Within rSCAN, chalcopyrite AgInSe2 (space group I-42d) (+0.8% uniaxial strain along [001]) is found to have an elastic strain energy of 0.154 meV atom⁻¹ and a uniaxial stress σ (positive in tension) of 0.197 GPa. Within PBEsol+D3, Ca2LuSbO6 (space group C2/m) is found to have a directional harmonic mean hole mass ⟨1/m_h*⟩⁻¹ of 1.612 m_e.